Simulation summary

GdZnON in R-3m
functional: r2SCAN+rVV10
net spin moment: 0.00 μB per atom

RbRuBr₆ in R3̄m, no. 166
functional: r2SCAN+rVV10
net spin moment: 0.00 μB per atom

LiMnCrO₄ in Imma, no. 74
functional: r2SCAN+U
net spin moment: 0.00 μB per atom

TcAl₄ in Cm, no. 8
functional: r²SCAN
net spin moment: 0.00 μB per atom